## Sr4GeSeI2 (P2/m), neutral I vacancy (site 2 of 2), 32-atom cell, from the pure elements
DFT-LDA results
remark: doubtful: it includes the strain energy of another functional's geometry
formation energy: 4.04 eV

## Ag₃Al₅ (#1), neutral V_Al (site 3 of 5), in the silver-rich limit, using a cell of 32 atoms
DFT-LDA results
remark: doubtful: it includes the strain energy of another functional's geometry
formation energy: 0.96 eV

## Rb3NiO2 (P41212), neutral Rb vacancy (12-fold site), 24-atom cell, from the pure elements
GGA-PBEsol results
formation energy: 0.33 eV

## ScCu2Si (Cmcm), neutral Cu vacancy, 32-atom cell, from the pure elements
r²SCAN results
formation energy: 1.31 eV

## Zr₃Ti₃NiSb₂ (#157), neutral Ni_Sb, 27-atom host supercell, chemical potentials taken from the elemental phases
HSE results
remark: doubtful: it includes the strain energy of another functional's geometry
formation energy: 2.55 eV

## YGaAl₂ (#123), neutral V_Ga, 32-atom host supercell, chemical potentials taken from the elemental phases
r²SCAN results
formation energy: 1.56 eV

## Mg₂Pb₃S₄Se (#12), neutral Mg_Pb (next to 3 S and 3 Se), 30-atom host supercell, chemical potentials taken from the elemental phases
MS2 results
remark: doubtful: it includes the strain energy of another functional's geometry
formation energy: -1.63 eV

## InGa3Sb4 (Pmm2), neutral Sb vacancy (next to 4 Ga), 32-atom cell, from the pure elements
SCAN+rVV10 results
remark: doubtful: it includes the strain energy of another functional's geometry
formation energy: 3.47 eV

## MgNiSi (P4/nmm), neutral Ni-on-Mg antisite, 48-atom cell, from the pure elements
HSE results
remark: doubtful: it includes the strain energy of another functional's geometry
formation energy: 0.98 eV

## Ca₃Au₄Zn₂In₂ (#164), neutral In_Zn, 33-atom host supercell, chemical potentials taken from the elemental phases
r²SCAN results
formation energy: -0.28 eV

## Cd₃Se₂Te (#119), neutral Te_Se, 30-atom host supercell, chemical potentials taken from the elemental phases
HSE results
formation energy: 0.36 eV

## CeMnSi (#129), neutral Mn_Si, 24-atom host supercell, chemical potentials taken from the elemental phases
PET-OMat-S (machine-learned potential) results
formation energy: 2.15 eV

## MgCd₂ZnO₄ (#10), neutral Cd_Zn, 32-atom host supercell, chemical potentials taken from the elemental phases
GGA-PBEsol results
formation energy: 0.79 eV

## MnFe₂PtNi₁₂ (#139), neutral Mn_Ni (next to 4 Fe and 8 Ni), 32-atom host supercell, chemical potentials taken from the elemental phases
SevenNet-0 (machine-learned potential) results
formation energy: 0.08 eV

## Hf₅Fe₂Au (#140), neutral Fe_Au, 32-atom host supercell, chemical potentials taken from the elemental phases
HSE results
remark: doubtful: it includes the strain energy of another functional's geometry
formation energy: 3.25 eV

## Ba2SrPd9 (C2/m), neutral Pd vacancy (site 1 of 3), 36-atom cell, from the pure elements
HSE results
remark: doubtful: it includes the strain energy of another functional's geometry
formation energy: 1.31 eV

## TlGaF6 (R-3), neutral Ga vacancy, 32-atom cell, from the pure elements
HSE results
remark: doubtful: it includes the strain energy of another functional's geometry
formation energy: 14.45 eV

## HfNbPtS₆ (#156), neutral S_Hf, 36-atom host supercell, chemical potentials taken from the elemental phases
HSE06+D3(BJ) results
remark: doubtful: it includes the strain energy of another functional's geometry
formation energy: 7.02 eV

## TiV₂WSi₈ (#3), neutral v_V (10-fold site), 36-atom host supercell, chemical potentials taken from the elemental phases
HSE results
remark: doubtful: it includes the strain energy of another functional's geometry
formation energy: 3.47 eV

## Zr₂Ga (#194), neutral Zrᵢ, in the gallium-rich limit, using a cell of 36 atoms
r2SCAN+SOC results
remark: doubtful: it includes the strain energy of another functional's geometry
formation energy: 5.29 eV

## In₃GaP₄ (#25), neutral In_Ga, 32-atom host supercell, chemical potentials taken from the elemental phases
HSE results
remark: doubtful: it includes the strain energy of another functional's geometry
formation energy: 0.28 eV

## Zr3Ge2SiN8 (Imm2), neutral N vacancy (next to 1 Ge and 3 Zr), 28-atom cell, from the pure elements
HSE results
remark: doubtful: it includes the strain energy of another functional's geometry
formation energy: 3.03 eV

## Ti4AuGaC2 (P-6m2), neutral C vacancy, 32-atom cell, from the pure elements
r2SCAN+SOC results
remark: doubtful: it includes the strain energy of another functional's geometry
formation energy: 3.12 eV

## Nb₄WMo₅ (#123), neutral V_Mo (site 1 of 3), 40-atom host supercell, chemical potentials taken from the elemental phases
PET-OMat-S (machine-learned potential) results
formation energy: 2.78 eV

## Pd₂SnSe₃ (#147), neutral Pdᵢ, 36-atom host supercell, chemical potentials taken from the elemental phases
DFT-LDA results
remark: doubtful: it includes the strain energy of another functional's geometry
formation energy: -0.73 eV

## Sc4Pd2AgGa (R-3m), neutral Sc-on-Pd antisite, 32-atom cell, from the pure elements
SG4 results
remark: doubtful: it includes the strain energy of another functional's geometry
formation energy: 2.02 eV

## Sc₄Pt₂AgCu (#166), neutral Cu_Ag, 32-atom host supercell, chemical potentials taken from the elemental phases
optPBE-vdW results
remark: doubtful: it includes the strain energy of another functional's geometry
formation energy: -0.17 eV

## Rb₃KCu₂P₂ (#6), neutral V_Rb (site 2 of 3), 32-atom host supercell, chemical potentials taken from the elemental phases
MACE-MPA-0 (machine-learned potential) results
formation energy: 0.28 eV

## ScHfZr₆ (#187), neutral V_Zr (site 2 of 2), 24-atom host supercell, chemical potentials taken from the elemental phases
r2SCAN+SOC results
remark: doubtful: it includes the strain energy of another functional's geometry
formation energy: 2.60 eV

## Sc₄AuAg₂In (#166), neutral V_Au, 32-atom host supercell, chemical potentials taken from the elemental phases
AM05 results
remark: doubtful: it includes the strain energy of another functional's geometry
formation energy: 2.85 eV

## Ta₂AlC (#160), neutral Hᵢ, 28-atom host supercell, chemical potentials taken from the elemental phases
r2SCAN+SOC results
remark: doubtful: it includes the strain energy of another functional's geometry
formation energy: 0.18 eV

## Sr₃Ca₃As₄P₂ (#189), neutral P_As, 36-atom host supercell, chemical potentials taken from the elemental phases
GGA-PBEsol results
formation energy: -0.02 eV